compound & space group & case & method & energy gap Eg of the r²SCAN calculation used as input to G₀W₀ [eV] \\
\hline
Mg4VO5 & I4/m & start: r²SCAN & DFT (r2SCAN) & 2.04 \\
CuAs2O6 & C2/m & - & DFT (r2SCAN) & 0.82 \\
Y3CuSnSe7 & P63 & - & derived from DFT (r2SCAN) & 1.37 \\
delafossite YCuO2 & R-3m & - & derived from DFT (r2SCAN) & 2.92 \\
Y5ScN6 & C2/m & - & derived from DFT (r2SCAN) & 0.53 \\